DFT results

We ran r²SCAN+rVV10 on an O vacancy near the interface of amorphous Al2O3 on monolayer WSe2 (5.8 Å into the amorphous Al2O3 from interface 1, at a site bonded to 4 Al) (remark: one site in one model; shallow levels aren't counted; a lower structure may be missing) and found that its charge state stable throughout the bandgap of single-layer WSe2 is 2 e.